{"compound": "Rb2Se3", "space_group": "Cmc21, no. 36", "method": "r2SCAN+rVV10", "crystallographic density Dx [g/cm³]": 4.10, "decomposition energy (negative if stable) [meV atom⁻¹]": -39, "cohesion energy [eV/atom]": 2.92}
{"compound": "Cs2PdAuI5", "space_group": "Pmm2, no. 25", "method": "r2SCAN+rVV10", "crystallographic density Dx [g/cm³]": 5.52, "cohesion energy [eV/atom]": 2.76}
{"compound": "NaMn2SbS", "space_group": "P4mm, no. 99", "method": "r2SCAN", "crystallographic density Dx [g/cm³]": 3.80, "decomposition energy (negative if stable) [meV atom⁻¹]": 31, "cohesion energy [eV/atom]": 3.33}
{"compound": "BaHfN2", "space_group": "P4/nmm", "method": "r2SCAN", "crystallographic density Dx [g/cm³]": 7.96, "decomposition energy (negative if stable) [meV atom⁻¹]": -115, "cohesion energy [eV/atom]": 6.09}
{"compound": "LuRh3C", "space_group": "Pm-3m, no. 221", "method": "r2SCAN", "crystallographic density Dx [g/cm³]": 11.78, "cohesion energy [eV/atom]": 6.24, "DOS at EF [per eV per atom]": 0.08}
{"compound": "CsN3S3", "space_group": "R3m, no. 160", "method": "r2SCAN", "crystallographic density Dx [g/cm³]": 2.52, "decomposition energy (negative if stable) [meV atom⁻¹]": 523, "cohesion energy [eV/atom]": 3.28}
{"compound": "InSCl", "space_group": "R3m", "method": "r2SCAN+rVV10", "crystallographic density Dx [g/cm³]": 4.11, "decomposition energy (negative if stable) [meV atom⁻¹]": 18, "cohesion energy [eV/atom]": 3.41}
{"compound": "ZrICl", "space_group": "C2/m, no. 12", "method": "r2SCAN", "crystallographic density Dx [g/cm³]": 4.93, "decomposition energy (negative if stable) [meV atom⁻¹]": 23, "cohesion energy [eV/atom]": 4.23}
{"compound": "NaCu4Sb2", "space_group": "R-3m, no. 166", "method": "r2SCAN", "crystallographic density Dx [g/cm³]": 6.55, "decomposition energy (negative if stable) [meV atom⁻¹]": 10, "cohesion energy [eV/atom]": 3.23, "DOS at EF [per eV per atom]": 0.24}
{"compound": "Sc2Tc3Al", "space_group": "P63/mmc, no. 194", "method": "r2SCAN", "crystallographic density Dx [g/cm³]": 6.76, "cohesion energy [eV/atom]": 5.52, "DOS at EF [per eV per atom]": 0.63}
{"compound": "Li5Pt2", "space_group": "P4/mbm, no. 127", "method": "r2SCAN+rVV10", "crystallographic density Dx [g/cm³]": 6.77, "decomposition energy (negative if stable) [meV atom⁻¹]": 14, "cohesion energy [eV/atom]": 3.34, "DOS at EF [per eV per atom]": 0.26}
{"compound": "YPbH2", "space_group": "P63/mmc, no. 194", "method": "r2SCAN", "crystallographic density Dx [g/cm³]": 7.47, "decomposition energy (negative if stable) [meV atom⁻¹]": 119, "cohesion energy [eV/atom]": 3.39, "DOS at EF [per eV per atom]": 0.23}
{"compound": "TaMoS4", "space_group": "Pm, no. 6", "method": "r2SCAN", "crystallographic density Dx [g/cm³]": 5.74, "decomposition energy (negative if stable) [meV atom⁻¹]": 12, "cohesion energy [eV/atom]": 5.31, "DOS at EF [per eV per atom]": 0.35}
{"compound": "CsRbBr4Cl2", "space_group": "Pmn21, no. 31", "system": "spin-unpolarized", "method": "r2SCAN+rVV10", "crystallographic density Dx [g/cm³]": 3.65, "cohesion energy [eV/atom]": 2.45}
{"compound": "Hf3Zr3ReSb2", "space_group": "P-62m, no. 189", "method": "r2SCAN", "crystallographic density Dx [g/cm³]": 10.56, "cohesion energy [eV/atom]": 5.96, "DOS at EF [per eV per atom]": 0.824}
{"compound": "Sc3Ga5O12", "space_group": "Ia-3d", "method": "r2SCAN", "crystallographic density Dx [g/cm³]": 5.26, "decomposition energy (negative if stable) [meV atom⁻¹]": 51, "cohesion energy [eV/atom]": 5.72}
{"compound": "K2GeAs2", "space_group": "Ibam, no. 72", "method": "r2SCAN+rVV10", "crystallographic density Dx [g/cm³]": 3.31, "decomposition energy (negative if stable) [meV atom⁻¹]": -34, "cohesion energy [eV/atom]": 2.92}
{"compound": "Na2LiNbS4", "space_group": "I-4", "method": "r2SCAN+rVV10", "crystallographic density Dx [g/cm³]": 2.27, "decomposition energy (negative if stable) [meV atom⁻¹]": 51, "cohesion energy [eV/atom]": 4.15}
{"compound": "Th2ReN3", "space_group": "Immm, no. 71", "method": "r2SCAN+rVV10", "crystallographic density Dx [g/cm³]": 12.90, "cohesion energy [eV/atom]": 7.31, "DOS at EF [per eV per atom]": 0.218}
{"compound": "Bi2TeS2", "space_group": "P3m1, no. 156", "method": "r2SCAN", "crystallographic density Dx [g/cm³]": 6.68, "decomposition energy (negative if stable) [meV atom⁻¹]": 21, "cohesion energy [eV/atom]": 2.91}
{"compound": "TiTaB", "space_group": "Fmmm", "method": "r2SCAN", "crystallographic density Dx [g/cm³]": 10.13, "cohesion energy [eV/atom]": 6.83, "DOS at EF [per eV per atom]": 0.427}
{"compound": "ThIrSe", "space_group": "P4/nmm, no. 129", "method": "r2SCAN", "crystallographic density Dx [g/cm³]": 12.02, "decomposition energy (negative if stable) [meV atom⁻¹]": 116, "cohesion energy [eV/atom]": 6.53, "DOS at EF [per eV per atom]": 0.37}
{"compound": "Ge2TeI2", "space_group": "P-3m1, no. 164", "method": "r2SCAN+D4", "crystallographic density Dx [g/cm³]": 5.42, "decomposition energy (negative if stable) [meV atom⁻¹]": 39}
{"compound": "Cu2TiS4", "space_group": "P-3m1, no. 164", "method": "r2SCAN", "crystallographic density Dx [g/cm³]": 4.09, "decomposition energy (negative if stable) [meV atom⁻¹]": 9, "cohesion energy [eV/atom]": 4.27, "DOS at EF [per eV per atom]": 0.40}